Computed values

[HSE06 hybrid DFT] Pca2_1 Hf0.5Zr0.5O2:V with 12.5% V and 3.12% charge-compensating vacancies, both on the cation sublattice, fully relaxed (zero stress), one Zr14Hf13V4O64 SQS realization, single ferroelectric domain, Voigt axes 1 ∥ long lattice vector and 3 ∥ P counted from fluorite (remark: not checked against measurements; the polar phase is strongly distorted): piezoelectric coefficient e33 = -1.68 C/m2, piezoelectric coefficient e31 = -2.27 C/m2, piezoelectric coefficient e32 = -1.19 C/m2, piezoelectric coefficient e15 = -0.36 C/m2, piezoelectric coefficient e24 = 0.36 C/m2
[harmonic transition-state theory on rev-vdW-DF2] Al(CH3)2 + CuCl → Al(CH3)2Cl + Cu reaction with all species adsorbed on Al-terminated θ-CuAl2(001) (remark: this method missed its lab check on barriers; the saddle is only one stage's, and another may be higher; a lower minimum lies just before the saddle; DFT didn't follow the whole path): log10 of the forward reaction rate per site in s⁻¹ at unit coverages and 200 °C = 13.0, log10 of the forward reaction rate per site in s⁻¹ at unit coverages and 300 °C = 13.1, log10 of the forward reaction rate per site in s⁻¹ at unit coverages and 400 °C = 13.1
[PBE0-D3(BJ)//ωB97X-D3(BJ)] electron-induced heterolytic dissociation Fe(CO)4(NH3) → Fe(CO)3(NH3)⁻ + CO⁺ in the gas phase (remark: not checked against measurements; the double hybrid and the other functionals disagree): minimum energy thermochemically required for the reaction at 0 K = 14.46 eV
[transition-state theory on RPBE//r2SCAN+rVV10] non-crystalline InGaZnO4 with 6.9 surface OH per nm², reaction O-Ti(OiPr)3* + H2O → O-Ti(OH)(OiPr)2* + iPrOH (co-reactant's ligand exchange; following O-H* + Ti(OiPr)4 → O-Ti(OiPr)3* + iPrOH; the grafted Ti is bonded to one O and one OH of the surface), 1.16 nm² surface cell (remark: r2SCAN+rVV10 missed its lab check on barriers; one patch of a glass that a learned potential made; the products lie above the transition state): log10 of the gas-surface reaction rate in s⁻¹ per free site at a reactant gas pressure of 1 Torr and 200 °C = 0.3, log10 of the gas-surface reaction rate in s⁻¹ per free site at a reactant gas pressure of 1 Torr and 300 °C = 0.6, log10 of the gas-surface reaction rate in s⁻¹ per free site at a reactant gas pressure of 1 Torr and 400 °C = 0.8, log₁₀ of the first-order rate constant for reaction from the adsorbed state, in s⁻¹, at 100 °C = 3.6, log₁₀ of the first-order rate constant for reaction from the adsorbed state, in s⁻¹, at 200 °C = 5.5, log₁₀ of the first-order rate constant for reaction from the adsorbed state, in s⁻¹, at 300 °C = 6.8
[RPBE on r2SCAN geometries] W on Ti's site in amorphous Ti35Al15N50, mean over sites (remark: not checked against measurements; a learned potential made the glass; sites were chosen for an easy hop of the host's atom): jump barrier into an adjacent titanium vacancy = 0.69 eV
[RPBE on r2SCAN+rVV10 geometries] single Hf atom on unsupported 1H-phase MoS2 monolayer with one substitutional O at an upper-face S site (remark: the same calculation in r2SCAN+rVV10 missed its lab check; a lower state that displaces an atom of the sheet isn't counted): E_b at the lowest-energy site, relative to the free atom (positive = bound) = 3.39 eV, relative energy of the deepest site (zero: adatom on pristine sheet) = -1.46 eV
[r2SCAN on r2SCAN+rVV10 geometries] hydroxylated (-111) surface of monoclinic HfO2 with 2.3 terminal and 2.3 bridging OH groups per nm², C atom (in C3H5O2; bonded to 3 H and C) of reacted EtCOOH (split into C3H5O2 (on Hf) and H (on O)), adsorbed at a surface density of 0.76 × 10¹⁴ per cm² (remark: other products may be lower): net Bader charge of the carbon atom in the ground state = 0.06 e, Bader atomic charge q(C) in the core-hole final state, hole charge counted = -1.11 e, screening electrons gained by the adsorbate with the core hole (Bader count, which overstates charge transfer) = 0.10
[rev-vdW-DF2] crystalline Be(BH4)2, I41cd chain phase, primitive cell of 8 formula units: ρ_calc = 0.665 g/cm^3, lattice constant a = 13.402 Å, lattice constant c = 8.607 Å, lowest optical phonon frequency at Γ = 62 cm-1